First-principles data

Task: estimate the r2SCAN+U+rVV10 result for WFeO4Cl [#129].
Answer: shear modulus G 18 GPa and Young's modulus 49 GPa

Task: estimate the r2SCAN result for Hf3YN4 [#194].
Answer: shear modulus G 161 GPa and Young's modulus 396 GPa